Simulation summary

With harmonic transition-state theory on r²SCAN+rVV10//rev-vdW-DF2, we obtain for CH3N(CH3)CH2CN(CH2)CH3* → CH3N(CH2)CCH2* + N(CH3)2* on Si-terminated NiSi2(111) (remark: the same calculation in rev-vdW-DF2 missed its lab check on barriers) a lg(k_fwd/s⁻¹) at 200 °C of 7.5, a lg(k_fwd/s⁻¹) at 300 °C of 8.6, a lg(k_fwd/s⁻¹) at 400 °C of 9.4 and a log10 of the reverse rate coefficient in s⁻¹ per surface site at 300 °C, for unit coverages of the reacting species of 1.4.

Calculations on the surface reaction Rh(CH2CHCH2)(CO)2(ads) + O(ads) → Rh(CH2CHCH2)(CO)(ads) + CO2(ads) on Rh(211) with harmonic transition-state theory on RPBE//rev-vdW-DF2 (remark: the saddle is only one stage's, and another may be higher; DFT didn't follow the whole path) yield a log10 k_fwd (s⁻¹ per site, unit coverages) at 200 °C of -4.9, a log10 k_fwd (s⁻¹ per site, unit coverages) at 300 °C of -1.8, a log10 k_fwd (s⁻¹ per site, unit coverages) at 400 °C of 0.4 and a log10 of the reverse rate coefficient in s⁻¹ per surface site at 300 °C, for unit coverages of the reacting species of 4.2.

Calculations on the reaction Ru(tmm)(CO)3* → Ru(CH2C(CH)CH2)(CO)3* + H* on Ru(0001) precovered with 7.5 H per nm² (1.59 nm² cell, tmm: trimethylenemethane) with harmonic transition-state theory on optB88-vdW//rev-vdW-DF2 (remark: the same calculation in rev-vdW-DF2 missed its lab check on clean surfaces' barriers; an adsorbed state may be short-lived; may be too fast, as any rise to the separated fragments isn't counted) yield a lg(k_fwd/s⁻¹) at 200 °C of 10.8, a lg(k_fwd/s⁻¹) at 300 °C of 11.2 and a lg(k_fwd/s⁻¹) at 400 °C of 11.6.

With harmonic transition-state theory on RPBE//rev-vdW-DF2, we obtain for the reaction HCl* → Cl* + H* on Al/Ni-terminated NiAl(110) precovered with 8.5 Cl per nm² (lateral cell area: 0.94 nm²) (remark: the barrier may be too high, as the path starts above the reactants' lowest state) a lg(k_fwd/s⁻¹) at 200 °C of -6.0, a lg(k_fwd/s⁻¹) at 300 °C of -3.0, a lg(k_fwd/s⁻¹) at 400 °C of -0.9, a log10 of the reverse rate coefficient in s⁻¹ per surface site at 300 °C, for unit coverages of the reacting species of 6.9 and a log10(reaction probability per collision from the gas) at 300 °C, site blocking by the layer ignored of -17.4.